orthorhombic barium magnesium fluoride (BaMg2F7) [Cmmm, no. 65]; DFT (r2SCAN); theoretical density 4.08 g/cm3
tetragonal RbLaSiC4N8 [I-4, no. 82]; DFT (r2SCAN) (remark: elastically unstable); theoretical density 2.75 g/cm3